Simulation summary

Crystal & System & Functional & Remark & IR intensity per cell with the field normal to the surface [km/mol] \\
\hline
hydroxylated α-cristobalite SiO$_{2}$(101) (single silanols, 4.9 OH/nm²) & band of the Ru-C stretch of CH2 bonded to C and Ru (mixed with the skeletal bend at C bonded to three C and Ru; 2 modes per cell) at the reacting site after the step O-H* + Ru(EtCp)(dmpd) → O-Ru(dmpd)* + EtCpH (dmpd = 2,4-dimethylpentadienyl), 1.6 nm² cell & rev-vdW-DF2 & not checked against measurements; the product may have lower forms & 0.8 \\